Formula; Space group; Method; Result
SrBi5; Cmmm; r2SCAN+rVV10; "minimum Bi–Bi interatomic distance 3.35 Å; dNN(Sr–Bi) 3.41 Å"
RhY6O12; No. 148; DFT-r2SCAN; "dNN(Rh–O) 1.95 Å; dNN(Y–O) 2.18 Å"
Ni9FeTa2; No. 123; DFT-r2SCAN; "dNN(Fe–Ni) 2.51 Å; minimum Ni–Ni interatomic distance 2.51 Å; dNN(Ta–Ni) 2.52 Å"
BiAl2Au2; No. 139; DFT-r2SCAN; "dNN(Au–Al) 2.57 Å; dNN(Au–Bi) 3.23 Å"
TaFe4Zn; F-43m; DFT-r2SCAN; "minimum Fe–Fe interatomic distance 2.37 Å; dNN(Fe–Zn) 2.79 Å; dNN(Ta–Fe) 2.79 Å"
BaCaAs2; P-62m; r2SCAN+rVV10; "minimum As–As interatomic distance 2.46 Å; dNN(Ca–As) 3.08 Å; dNN(Ba–As) 3.24 Å"
Sn6Mn6Sc; No. 191; DFT-r2SCAN; "dNN(Mn–Sn) 2.75 Å; dNN(Sc–Sn) 3.01 Å"
AuPrSb2; No. 129; r2SCAN+rVV10; "dNN(Au–Sb) 2.84 Å; minimum Sb–Sb interatomic distance 3.11 Å; dNN(Pr–Sb) 3.24 Å"
Zr2SeS2; No. 12; DFT-r2SCAN; "dNN(Zr–S) 2.52 Å; dNN(Zr–Se) 2.66 Å"
BaNaSeF; No. 129; r2SCAN+rVV10; "dNN(Ba–F) 2.64 Å; dNN(Na–Se) 2.86 Å"
Pt2B; No. 58; DFT-r2SCAN; dNN(Pt–B) 2.16 Å
TaTiBi3O9; No. 4; DFT-r2SCAN; "dNN(Ti–O) 1.78 Å; dNN(Ta–O) 1.86 Å; dNN(Bi–O) 2.18 Å"
Pt3Zn8; C2/m; DFT-r2SCAN; "minimum Zn–Zn interatomic distance 2.59 Å; dNN(Pt–Zn) 2.64 Å"
copper aluminate; No. 8; r2SCAN+U; "dNN(Al–O) 1.78 Å; dNN(Cu–O) 1.84 Å"
GaF3·3H2O; No. 160; r2SCAN+rVV10; "dNN(O–H) 0.99 Å; dNN(H–F) 1.60 Å; dNN(Ga–F) 1.89 Å"
PtIr2La4; No. 122; DFT-r2SCAN; "dNN(La–Ir) 2.83 Å; dNN(La–Pt) 2.94 Å"
BiPd2BaSb; No. 11; r2SCAN+rVV10; "dNN(Pd–Sb) 2.67 Å; dNN(Pd–Bi) 2.82 Å; dNN(Ba–Pd) 3.39 Å"
Gd4GeI6; No. 15; r2SCAN+rVV10; "dNN(Gd–Ge) 2.80 Å; dNN(Gd–I) 3.01 Å"
Gd2TeI2; No. 166; r2SCAN+rVV10; "dNN(Gd–Te) 3.02 Å; dNN(Gd–I) 3.17 Å"
Sn4PdRhCa2; No. 38; DFT-r2SCAN; "dNN(Rh–Sn) 2.74 Å; dNN(Pd–Sn) 2.78 Å; dNN(Ca–Rh) 3.02 Å; dNN(Ca–Pd) 3.03 Å"
CoTiSc; No. 189; DFT-r2SCAN; "dNN(Ti–Co) 2.34 Å; dNN(Sc–Co) 2.59 Å"
Ni5Co5La2; No. 47; DFT-r2SCAN; "minimum Co–Co interatomic distance 2.38 Å; dNN(Co–Ni) 2.43 Å; dNN(La–Co) 2.88 Å"
yttrium fluoroselenide; No. 166; DFT-r2SCAN; "dNN(Y–F) 2.36 Å; dNN(Y–Se) 2.83 Å"
V2RuPt2; C2/m; DFT-r2SCAN; "dNN(V–Ru) 2.62 Å; dNN(V–Pt) 2.64 Å"